DFT results

With r2SCAN+rVV10//rev-vdW-DF2, we obtain for the reaction hfac* → CHC(CF3)O* + CF3CO* on Ru(0001) (hfac: hexafluoroacetylacetonate) (remark: not checked against measurements) a reaction energy E_rxn, non-interacting separate adsorbates of 0.16 eV.
Calculations on the reaction Mo(Cp)* → Mo* + (Cp)* on Mo(110) with r2SCAN+rVV10//rev-vdW-DF2 (remark: this method puts whole depositions too far uphill) yield a reaction energy E_rxn, non-interacting separate adsorbates of -0.05 eV.